When a H_i^0 center in edgarite (Nb3FeS6) (supercell of 40 atoms) is calculated with r2SCAN, the maximum host-atom displacement is 0.053 Å.

We ran r2SCAN on an Ag_i^0 center in Ca5Ag3 (space group Fmmm) (supercell of 32 atoms) and found that its maximum host-atom displacement is 0.859 Å.

When a C_i^0 center in Au5Ag (space group P4/mmm) (supercell of 24 atoms) is calculated with r2SCAN, the maximum host-atom displacement is 0.148 Å.

We ran r2SCAN on a F_i^0 center in MgV2O2F6 (space group C2) (supercell of 33 atoms) and found that its maximum host-atom displacement is 0.566 Å.